First-principles data

compound, system, theory, remark, ground-state Bader charge of Ir [e], "QTAIM charge of Ir in the presence of the core hole, including the hole's charge [e]", spread of the Ir 4f7/2 initial-state shifts across like atoms (highest minus lowest) [eV]
clean (111) surface of iridium, "surface Ir atom (bonded to 9 Ir, and to I of the adsorbate; level with the adsorbate-free surface's top heavy atom; one of 6 alike) beside reacted SiH2I2 (split into SiH (on Ir), H (on Ir) and 2 × I (on Ir)), surface coverage 0.98 nm⁻²", r2SCAN on r2SCAN+rVV10 geometries, other products may be lower, -0.05, -0.20, 0.08